Calculated properties

HSE06 run on MgYZn [P31m], Al substituting for Mg, 1 in 9 finished: density of states within about 0.4 eV of the Fermi level = 0.501 states/eV per atom
vdW-DF-cx run on hP12-tungsten diboride [P63/mmc], point defect Ta_W, on 1 of 16 sublattice sites finished: density of states within about 0.4 eV of the Fermi level = 0.264 states/eV per atom
HISS run on Sc6RuTe2 [P31m], point defect Hf_Sc (11-fold site), on 1 of 18 sublattice sites (remark: doubtful: the cells may differ in a second way, such as a distortion that only some of them made, so their differences needn't come from the stated change) finished: density of states within about 0.4 eV of the Fermi level = 0.553 states/eV per atom
HSE03 run on Nb4ZnSnC2 [P-6m2], Li substituting for Zn, 1 in 4 finished: density of states within about 0.4 eV of the Fermi level = 0.414 states/eV per atom
vdW-DF-cx run on 1T-titanium(IV) selenide, point defect O_Se, on 1 of 18 sublattice sites finished: density of states within about 0.4 eV of the Fermi level = 0.310 states/eV per atom
HSE12s run on TiCoAl [Cmcm], point defect Ti_Al⁰, periodic cell with 36 atoms finished: density of states within about 0.4 eV of the Fermi level = 0.425 states/eV per atom
r2SCAN run on SrZn3 [Pmmn], point defect Mg_Zn (site 1 of 2), Mg doping level: 16.7% finished: density of states within about 0.4 eV of the Fermi level = 0.480 states/eV per atom
vdW-DF-C09 run on Mg12PdIn3 [P4/mmm], point defect B_i⁰, periodic cell with 32 atoms finished: density of states within about 0.4 eV of the Fermi level = 0.406 states/eV per atom
r2SCAN run on La4Ga3Tl [Pmm2] finished: density of states within about 0.4 eV of the Fermi level = 0.903 states/eV per atom
LDA run on Ti4InGeN2 [P-6m2], point defect C_N, on 1 of 8 sublattice sites finished: density of states within about 0.4 eV of the Fermi level = 0.529 states/eV per atom
PBEsol run on Ti3Ta3C4Si2 [P-3m1], point defect Ti_Ta⁰ (3-fold site), periodic cell with 48 atoms finished: density of states within about 0.4 eV of the Fermi level = 0.326 states/eV per atom
LDA run on D022 tantalum trialuminide finished: density of states within about 0.4 eV of the Fermi level = 0.193 states/eV per atom
r2SCAN run on Y3Zn4Ga4 [C2/m], neutral O interstitial, 33-atom cell finished: density of states within about 0.4 eV of the Fermi level = 0.227 states/eV per atom
r2SCAN run on TaSnPtS6 [P1], V substituting for Ta, 1 in 4 (remark: doubtful: the cells may differ in a second way, such as a distortion that only some of them made, so their differences needn't come from the stated change) finished: density of states within about 0.4 eV of the Fermi level = 0.187 states/eV per atom
HSE06 run on LaFe3Ge2 [P63/mmc] finished: density of states within about 0.4 eV of the Fermi level = 0.413 states/eV per atom, spin polarisation near the Fermi level = -20.66 %, largest spin moment on one atom = 3.052 μB
LDA run on ZrTi4Pt3Si8 [Pm], point defect Co_Pt (site 2 of 3), on 1 of 6 sublattice sites finished: density of states within about 0.4 eV of the Fermi level = 0.585 states/eV per atom